Simulation summary

Calculations on Mo$_2$N (P$\bar{3}$1m) (with the lattice vectors of Ta$_2$N) with TM yield a density of states within about 0.2 eV of the Fermi level of 0.680 states/eV per atom.
With r2SCAN+SOC, we obtain for ScRh$_3$B$_2$ (P6/mmm) ([0001]–[1$\bar{1}$00] shear strain: +3%) a density of states within about 0.2 eV of the Fermi level of 0.393 states/eV per atom, an energy relative to the unstrained cell of 3.987 meV/atom and a shear stress of 3.389 GPa.